First-principles data

At the DFT-HSE06 level, AlBP2 (space group P-4m2) (-1.5% uniaxial strain along [110]) shows a computed bandgap of 1.23 eV. According to sX-LDA, Hf2N2S (space group Immm) (uniaxial [010] strain of -3.6%, laterally clamped) has a computed bandgap of 2.65 eV. At the DFT-HSE06 level, Ca3SeC3 (space group P-6m2) (uniaxial [0001] strain of -2.25%, laterally clamped) shows a computed bandgap of 1.96 eV. At the DFT-r2SCAN level, TaZr2TiN4 (space group Pmm2) (constrained to the HfZr2TiN4 lattice) shows a computed bandgap of 0.00 eV. At the vdW-DF level, B2ClBr5 (space group Pm) (under 4 GPa pressure) shows a computed bandgap of 3.25 eV. In experiments on Si0.5Ge0.5 (alloy, amorphous), the optical gap is 1.43 eV (film, hydrogenated a-Si,Ge:H, about 50 at.% Ge, magnetron sputtered, Tauc plot). At the DFT-r2SCAN level, zinc-blende SiGe (space group F-43m) (under 1.5 GPa pressure) shows a computed bandgap of 0.75 eV. According to DD-RSH-CAM, PbCd2ZnSe4 (space group Pm) (+2.4% biaxial strain in the (001) plane) has a computed bandgap of 1.27 eV. At the HSE06+D3(BJ) level, Y2GeBr2 (space group R-3m) shows a computed bandgap of 0.53 eV. As measured, KNa2Sb (cubic, Fm-3m) has a band gap of 1.0 eV (p-type photocathode). According to OFR2, KNa2Sb (space group R3m) has a computed bandgap of 0.36 eV. At the DFT (LDA) level, Hg4S3Te (space group R3m) (on the lattice of Cd4S3Te) shows a computed bandgap of 0.00 eV. At the DFT-HSE06 level, CdSnZn2Te4 (space group C2/m) (+3% biaxial strain in the (010) plane, other dimensions held) shows a computed bandgap of 0.00 eV. According to HISS, LiTl2GaF6 (space group P-3m1) has a computed bandgap of 6.53 eV. According to SCAN0, GaAl5P3As3 (space group Pmm2) (constrained to the GaAl5P3Sb3 lattice) has a computed bandgap of 2.83 eV. At the HSE03 level, Ag2H6N2IBr (space group Pm) shows a computed bandgap of 3.08 eV. At the rev-vdW-DF2 level, Zr2AgCd (space group P4/mmm) shows a computed bandgap of 0.00 eV. At the DFT (LDA) level, Pb2GeO4 (lead orthogermanate) (space group P1) (constrained to the SnPb2O4 lattice) shows a computed bandgap of 1.76 eV. At the DFT-r2SCAN level, GeSi2 (space group Imma) (under uniaxial strain of +1% in the [010] direction) shows a computed bandgap of 0.62 eV. According to HSE03, Co2NiAl (space group P4/mmm) (-2% uniaxial strain along [110]) has a computed bandgap of 0.00 eV. At the DFT-r2SCAN level, Rh4Ni (space group I4/m) (under 5 GPa pressure) shows a computed bandgap of 0.00 eV. At the DD-RSH-CAM level, Tl2ICl (space group Pm) shows a computed bandgap of 2.67 eV. Measurements on SiTe (amorphous) find an optical gap of 1.24 eV (mobility edge to mobility edge transition, pump-probe reflectivity). At the DFT-HSE06 level, SiTe (silicon monotelluride) (space group Cmc2_1) shows a computed bandgap of 1.02 eV. According to B1WC, Cs2Mg2Si2O7 (space group P-31m) has a computed bandgap of 6.07 eV. According to HSE12s+SOC, Rh3Cd2Sb (space group P-3m1) (constrained to the Rh3Zn2Sb lattice) has a computed bandgap of 0.00 eV. At the DFT-HSE06 level, Cs2Al2As2S (space group C2/m) shows a computed bandgap of 2.30 eV. According to DFT-HSE06, CoP (space group Pnma) has a computed bandgap of 0.00 eV. At the HSEsol level, Cu2AlBSe4 (space group I-4) shows a computed bandgap of 2.56 eV. According to DFT-r2SCAN, Zr2CAs (space group P6_3/mmc) has a computed bandgap of 0.00 eV. According to WC, ScAg2Ga2 (space group I4/mmm) has a computed bandgap of 0.00 eV. At the DFT-HSE06 level, AuAgCl6 (space group P312) (+2.25% shear, axes [0001] and [1-100]) shows a computed bandgap of 0.81 eV. At the DFT-HSE06 level, Sr4La2AlInO2 (space group I4/mmm) shows a computed bandgap of 0.00 eV. At the rVV10 level, Zr2HfS2Se4 (space group P3m1) shows a computed bandgap of 0.32 eV. According to DFT-PBEsol, Cd2HgS2Te (space group Cm) (remark: doubtful: it relaxed to a cell whose proportions differ from the given one's by over 8%) has a computed bandgap of 0.02 eV.